Simulation summary

Within r2SCAN+D3(BJ)-ATM+SOC, a neutral tellurium vacancy defect (Vac_{Te}) (site 2 of 2) in Y4AsTe3 [Cmmm, #65] (32-atom cell, from the pure elements) (remark: doubtful: it includes the strain energy of another functional's geometry) is found to have an energy of formation of 4.0 eV.

A neutral lead-on-palladium antisite (Pb_{Pd}) in PbPdTi [F-43m, #216] (24-atom cell, from the pure elements) was studied in PBEsol (remark: doubtful), where its energy of formation equals 4.3 eV.

A neutral Sb vacancy (next to 2 Al and 4 Ga) in GaAlAsSb [Pmm2] (24-atom cell, from the pure elements) was studied in PBEsol, where its energy of formation equals 1.0 eV.

Within HSE06, a neutral phosphorus-on-germanium antisite (P_{Ge}) in tetragonal GeP (32-atom cell, P-rich) (remark: doubtful: it includes the strain energy of another functional's geometry) is found to have an energy of formation of 0.5 eV.

Within r2SCAN, a neutral titanium vacancy defect (Vac_{Ti}) in Al7Ti [Fm-3m, #225] (32-atom cell, Ti-rich) (remark: doubtful) is found to have an energy of formation of 1.4 eV.

Within HSE06, a neutral lanthanum vacancy defect (Vac_{La}) (next to 3 As, 3 Ge and 8 La) in La10Ge3As3 [P31m, #157] (48-atom cell, from the pure elements) (remark: doubtful: it includes the strain energy of another functional's geometry) is found to have an energy of formation of 1.4 eV.

Within HSE06, a neutral sulfur vacancy defect (Vac_{S}) (4-fold site) in AlKS2 [C2, #5] (32-atom cell, from the pure elements) (remark: doubtful: it includes the strain energy of another functional's geometry) is found to have an energy of formation of 3.7 eV.

Within PBEsol, a neutral niobium vacancy defect (Vac_{Nb}) in NbBiBa2O6 [I4/m, #87] (40-atom cell, from the pure elements) is found to have an energy of formation of 10.7 eV.

Within r2SCAN+D3(BJ), a neutral phosphorus vacancy defect (Vac_{P}) (site 6 of 7) in Ga4B3P7 [Cm, #8] (42-atom cell, from the pure elements) is found to have an energy of formation of 2.9 eV.

Within LDA, a neutral Te vacancy in CuGa2Te4 [P-42m] (28-atom cell, from the pure elements) (remark: doubtful: it includes the strain energy of another functional's geometry) is found to have an energy of formation of 1.6 eV.

Within r2SCAN, a neutral platinum vacancy defect (Vac_{Pt}) (site 2 of 5) in In3Pt12Mo [P4/mmm, #123] (32-atom cell, from the pure elements) is found to have an energy of formation of 1.3 eV.

A neutral copper interstitial defect (Cu_{i}) in Pt2Ta2ZrSe10 [P3m1, #156] (45-atom cell, from the pure elements) was studied in rev-vdW-DF2 (remark: doubtful: it includes the strain energy of another functional's geometry), where its energy of formation equals 0.7 eV.

A neutral hydrogen interstitial defect (H_{i}) in RhBa6Sb2 [P31m, #157] (27-atom cell, from the pure elements) was studied in rev-vdW-DF2 (remark: doubtful: it includes the strain energy of another functional's geometry), where its energy of formation equals -0.7 eV.

Within SevenNet-l3i5 (machine-learned potential), a neutral zinc vacancy defect (Vac_{Zn}) (site 2 of 3) in 6H-ZnS (36-atom cell, Zn-rich) is found to have an energy of formation of 3.9 eV.

A neutral Ta vacancy (next to 2 Ta and 6 W) in Ta3W3Mo [R3m] (28-atom cell, from the pure elements) was studied in r2SCAN+SOC, where its energy of formation equals 4.0 eV.

Within GAM, a neutral copper vacancy defect (Vac_{Cu}) (next to 10 Zn) in Zn9Cu3Mg [P-1, #2] (26-atom cell, from the pure elements) (remark: doubtful: it includes the strain energy of another functional's geometry) is found to have an energy of formation of 0.8 eV.

Within r2SCAN, a neutral cesium vacancy defect (Vac_{Cs}) in elpasolite YNaCs2Cl6 (30-atom cell, from the pure elements) (remark: doubtful: it includes the strain energy of another functional's geometry) is found to have an energy of formation of 6.3 eV.

Within LDA, a neutral Sn-on-Mg antisite in MgSn2 [R32] (24-atom cell, Sn-rich) (remark: doubtful: it includes the strain energy of another functional's geometry) is found to have an energy of formation of 0.2 eV.

A neutral tantalum-on-niobium antisite (Ta_{Nb}) in NbTa2Ti5 [Fmm2, #42] (32-atom cell, from the pure elements) was studied in HSE06 (remark: doubtful: it includes the strain energy of another functional's geometry), where its energy of formation equals 0.0 eV.

Within SOGGA, a neutral Cd vacancy (site 1 of 2) in CdZn3O4 [Pm] (32-atom cell, from the pure elements) (remark: doubtful: it includes the strain energy of another functional's geometry) is found to have an energy of formation of 4.5 eV.

Within HSE06, a neutral tungsten vacancy defect (Vac_{W}) (next to 8 Mo) in Mo4W3 [I4/mmm, #139] (35-atom cell, W-rich) (remark: doubtful: it includes the strain energy of another functional's geometry) is found to have an energy of formation of 3.9 eV.

Within PBEsol, a neutral europium vacancy defect (Vac_{Eu}) in HgEu [Pm-3m, #221] (32-atom cell, Hg-rich) is found to have an energy of formation of 0.9 eV.

Within r2SCAN+SOC, a neutral lanthanum-on-scandium antisite (La_{Sc}) in Sc2La2Ge2N [I4/mmm, #139] (35-atom cell, from the pure elements) (remark: doubtful: it includes the strain energy of another functional's geometry) is found to have an energy of formation of 1.8 eV.

A neutral hydrogen interstitial defect (H_{i}) in AlIn4P2Sb3 [P1, #1] (30-atom cell, from the pure elements) was studied in MACE-MPA-0 (machine-learned potential), where its energy of formation equals 0.5 eV.

Within PBEsol, a neutral gallium vacancy defect (Vac_{Ga}) (site 2 of 2) in Al2Ga3Sc3N8 [Cmm2, #35] (32-atom cell, from the pure elements) (remark: doubtful: the cell isn't fully relaxed) is found to have an energy of formation of 7.4 eV.

Within MACE-MPA-0 (machine-learned potential), a neutral C interstitial in Ti4Nb3N7 [C2/m] (42-atom cell, from the pure elements) is found to have an energy of formation of 4.0 eV.

A neutral zinc vacancy defect (Vac_{Zn}) in BiZn2SbO6 [R-3, #148] (40-atom cell, from the pure elements) was studied in PET-OMAD-S (machine-learned potential), where its energy of formation equals 4.3 eV.

A neutral bismuth vacancy defect (Vac_{Bi}) in Y3As2Bi [P-3m1, #164] (24-atom cell, from the pure elements) was studied in WC (remark: doubtful: it includes the strain energy of another functional's geometry), where its energy of formation equals 2.7 eV.

A neutral native niobium interstitial (Nb_{i}) in AlIr2NbSr [I-4m2, #119] (25-atom cell, from the pure elements) was studied in PET-OMat-S (machine-learned potential), where its energy of formation equals 2.2 eV.

Within optB88-vdW, a neutral N interstitial in Hf3CuZn8 [Cm] (36-atom cell, from the pure elements) (remark: doubtful: it includes the strain energy of another functional's geometry) is found to have an energy of formation of -1.2 eV.

Within PBEsol, a neutral germanium vacancy defect (Vac_{Ge}) (site 2 of 3) in SnGe3SeTe3 [Pm, #6] (32-atom cell, from the pure elements) is found to have an energy of formation of 0.4 eV.

A neutral helium interstitial defect (He_{i}) in Pd2CsF5 [C2/m, #12] (32-atom cell, from the pure elements) was studied in N12 (remark: doubtful: it includes the strain energy of another functional's geometry), where its energy of formation equals 0.2 eV.